- Sr₄YSc₇O₁₆ in Pm, monoclinic: AM05 (remark: doubtful: it includes the strain energy of another functional's geometry) formation energy referenced to the Pnma phases of SrY₂O₄ and SrSc₂O₄ 10.19 meV atom⁻¹